According to RPBE//rev-vdW-DF2, the reaction Mo(CH2CHCHCH2)3(g) + 3/2 (CH3)3CNH2(g) → Mo(s) + 3/2 CH3C(CH2)CH3(g) + 3 CH3CHCH2(g) + 3/2 CH3CN(g) (remark: this method missed its lab check, putting depositions too far uphill) has an electronic reaction energy ΔE<sub>r</sub> of -1.01 eV, a reaction Gibbs energy at 200 °C with all gaseous species at partial pressures of 1 bar of -4.60 eV, a reaction Gibbs energy at 300 °C with all gaseous species at partial pressures of 1 bar of -5.29 eV and a reaction Gibbs energy at 400 °C with all gaseous species at partial pressures of 1 bar of -5.96 eV. According to rev-vdW-DF2, the reaction Rh(hfac)(CO)2(g) + 2 CH3OH(g) → Rh(s) + 3/2 C2H2(g) + 6 CO(g) + 6 HF(g) (hfac: hexafluoroacetylacetonate) (remark: this method missed its lab check, putting depositions too far uphill) has an electronic reaction energy ΔE<sub>r</sub> of 6.83 eV, a reaction Gibbs energy at 200 °C with all gaseous species at partial pressures of 1 bar of -1.57 eV, a reaction Gibbs energy at 300 °C with all gaseous species at partial pressures of 1 bar of -3.14 eV and a reaction Gibbs energy at 400 °C with all gaseous species at partial pressures of 1 bar of -4.72 eV.